Simulation summary

CCSD(T)//ωB97X-D3(BJ) predicts that the capture of a free electron by vapor-phase SnH2(PH3) with dissociation to SnH2⁻ + PH3 (remark: not checked against measurements) has a thermochemical onset at 0 K of -0.60 eV.

ωB97M-V//ωB97X-D3(BJ) gives gas-phase negative ion formation via e⁻ + C2H3 → C2H2 + H⁻ (parent molecule: vinyl radical) (remark: not checked against measurements) a thermochemical onset at 0 K of 0.77 eV.

CCSD(T)//ωB97X-D3(BJ) gives the electron-induced cleavage of a free NbO(NH2) molecule into neutral NbO, the NH2⁺ fragment ion and 2 outgoing electrons (remark: not checked against measurements; some of this molecule's thresholds have a large triples correction) a thermochemical onset at 0 K of 14.75 eV.

r2SCAN-D4//ωB97X-D3(BJ) gives the gas-phase dissociative electron attachment e⁻ + tBuSH → StBu + H⁻ (parent molecule: tert-butanethiol) (remark: not checked against measurements) a thermochemical onset at 0 K of 2.94 eV.